{"formula": "gas-phase dissociative ionization e⁻ + MoCl(NCMe)2 → Mo(NCMe)2⁺ (rearranged) + Cl + 2 e⁻", "case": "NCMe: acetonitrile", "xc": "CCSD(T)//ωB97X-D3(BJ)", "remark": "not checked against measurements; a large triples correction", "thermochemical threshold energy at 0 K [eV]": 9.98}